lanthanum tantalum oxide (La3TaO7) [Pnma] | r2SCAN | shear elastic modulus: 63 GPa | modulus of elasticity: 159 GPa
MgCaLiPTe [P3m1] | r2SCAN | shear elastic modulus: 34 GPa | modulus of elasticity: 82 GPa